Simulation summary

Calculations on polar orthorhombic (Pca21) Hf0.75Zr0.25O2 with La on 12.5% of the cation sites and compensating vacancies on 3.12% of the O sites (fully relaxed Hf21Zr7La4O62 supercell, one special quasi-random structure) with DFT-LDA (remark: not checked against measurements; uncertain, as one strain is very soft) yield a bulk modulus (Voigt–Reuss–Hill average) of 211 GPa and a shear modulus (Voigt–Reuss–Hill average) of 87 GPa.

Calculations on a lone Au adatom on Au(111) strained biaxially by −3% with RPBE (remark: the same calculation in r2SCAN+rVV10 missed its lab check on metal adatoms) yield an energy change on adsorbing an isolated atom on the surface (negative if bound) of -1.881 eV.

With r²SCAN+rVV10, we obtain for the band of the symmetric C-H stretch of CH3 bonded to N (2 modes per cell) at the reacting site after the step O-H* + SiMe2(NMe2)2 → O-SiMe2(NMe2)* + HNMe2 on hydroxylated α-Al2O3(0001), with 15.3 bridging OH per nm² (1.4 nm² cell) (remark: the product may have lower forms) a d_avg of the bonds involved in the stretching mode of 1.100 Å and a Cartesian interatomic force constant along the bond of 27.5 eV/Å².

Calculations on an O atom (bonded to 2 Ga and 1 Zn at 1.84 to 2.09 Å) in non-crystalline Ga-Zn oxide of metal composition Ga:Zn = 5:1 (undefected host, quenched structure no. 1) with r²SCAN with semicore states (remark: such values missed their lab check; a learned potential made the glass) yield a ¹⁷O quadrupolar coupling constant C_Q of 5.63 MHz.

With scalar-relativistic MP2, we obtain for an isolated system of one neutral ruthenium atom and one neutral silver atom (lowest-lying state found, unrestricted orbitals) (remark: unlike r2SCAN's) a Nα − Nβ at R = 1.4 Å of 1, a Nα − Nβ at R = 1.5 Å of 1 and a Nα − Nβ at R = 1.6 Å of 1.

With DFT (PBEsol), we obtain for Zr3Cu2Zn in Fd-3m (r2SCAN structure) a vF (Fermi-surface average) of 1.98 ×10⁵ m/s.

With r2SCAN meta-GGA, we obtain for H interstitial in an Ru(0001)-electroded amorphous Al2O3 stack (9.0 Å off the electrode's outermost plane at interface 2, located in a-Al2O3, 10.5×10¹³ per cm²) (remark: one site in one model) a number of electrons the electrode gains from the defect, from Bader analysis of 0.75, a Q_Bader(H) of 0.63 e and a d(H–O), shortest bond of the H atom of 1 Å.

With HSE06 on r²SCAN geometries, we obtain for an O atom (bonded to 4 In at 2.10 to 2.22 Å) in In2O3 with an amorphous structure (undefected host, quenched structure no. 3) (remark: such values missed their lab check; a learned potential made the glass) a ¹⁷O quadrupolar coupling constant C_Q of 1.99 MHz.